Calculated properties

Formula, Case, Method, Remark, Result
the reaction ScCp3* → Sc(cyclo[CCHCHCHCH])Cp2* + H* on Al/Sc-terminated Al3Sc(111) precovered with 3.4 C2H5 per nm², 2.03 nm² cell, harmonic transition-state theory on optB88-vdW//rev-vdW-DF2, "the same calculation in rev-vdW-DF2 missed its lab check on clean surfaces' barriers; the layer rearranges into a higher form than its reference, and a lower one may exist; the surface itself rearranges; may be too fast, as any rise to the separated fragments isn't counted", log10(kf/s⁻¹) at 200 °C 3.7; log10(kf/s⁻¹) at 300 °C 5.3; log10(kf/s⁻¹) at 400 °C 6.4
reaction Ir(EtCp)* + O* → Ir* + cyclo[C(CH2CH3)(O)CHCHCHCH]* on Ir(211), -, harmonic transition-state theory on RPBE//rev-vdW-DF2, "an adsorbate's ring lies on the surface, and has nearly left its metal; the saddle is only one stage's, and another may be higher; DFT didn't follow the whole path", "log10 k_fwd (s⁻¹ per site, unit coverages) at 200 °C -22.5; log10 k_fwd (s⁻¹ per site, unit coverages) at 300 °C -16.5; log10 k_fwd (s⁻¹ per site, unit coverages) at 400 °C -12.3"